Computed values

| Crystal | Case | Functional | Remark | pre-reaction coadsorption energy of both molecules, negative when bound [eV] |
|---|---|---|---|---|
| silanol-terminated alpha-cristobalite SiO2 (101) surface, 4.9 OH nm⁻², all single silanols | etch step (*O)2SiF2 + HF(g) + NH3(g) → (*O)SiF3 + *OH + NH3(g) (HF breaking the Si-O back bond, with NH3 as the proton's relay; once the site has reacted with 1 HF), A = 1.63 nm² per surface cell | HSE06-D3(BJ)//r2SCAN+rVV10 | not checked against measurements; a proton is already shared or passed in the adsorbed state | -1.60 |